NbW2Mo (Immm), (010) slab, 9.0 Å thick film by r2SCAN+SOC → calculated band gap 0.0 eV
MgAu2F8 (C2/m), two-dimensional crystal, 2 layers thick by HISS+SOC → calculated band gap 5.1 eV
Mg3SSe2 (Immm), (100) slab, 3.8 Å thick film by HSE06 hybrid DFT → calculated band gap 3.0 eV
YRuCo2Ga4 (R-3m), (10-10) surface, 4.7 Å film by HSE12s → calculated band gap 0.0 eV